First-principles data

crystal	symmetry	theory	elastic constant (C46) [GPa]
MgBr2·9H2O	C2/c, #15	r2SCAN+rVV10	-1.0